NiBe12 (space group I4/mmm) by PBE → lowest optical phonon frequency at Γ (imaginary shown as negative) 110.5 cm^-1
Ruddlesden-Popper SnBa2O4 (space group I4/mmm), +3% (001) biaxial strain, out-of-plane dimension fixed by PET-OMat-S (machine-learned potential) → lowest optical phonon frequency at Γ (imaginary shown as negative) 22.21 cm^-1
SnSi3 (space group P-4m2), (110) plane strained biaxially by +1% by PBEsol → lowest optical phonon frequency at Γ (imaginary shown as negative) 91.46 cm^-1
HgZnSSe (space group R3m) by RPBE → lowest optical phonon frequency at Γ (imaginary shown as negative) 36.31 cm^-1
CoInF4 (space group P-43m) by CHGNet 0.3.0 (machine-learned potential) → lowest optical phonon frequency at Γ (imaginary shown as negative) -54.63 cm^-1
CSi7 (space group Amm2) by GFN1-xTB (tight binding) → lowest optical phonon frequency at Γ (imaginary shown as negative) 72.36 cm^-1
CSi3 (space group P-4m2) by GFN1-xTB (tight binding) → lowest optical phonon frequency at Γ (imaginary shown as negative) 182.0 cm^-1
In2AlP3 (space group I-4m2) by PBEsol → lowest optical phonon frequency at Γ (imaginary shown as negative) 63.56 cm^-1